* CsRbPb2Br6 (P4/mmm): DFT-LDA (remark: doubtful: it includes the strain energy of another functional's geometry) formation energy -1.5 eV per atom